Computed values

orthorhombic YCuSSe (space group Cmm2) | DFT (r2SCAN) | formation energy -1.48 eV per atom
tetragonal BeCu<sub>2</sub>SiS<sub>4</sub> (space group I-42m) | BEEF-vdW | formation energy -0.63 eV per atom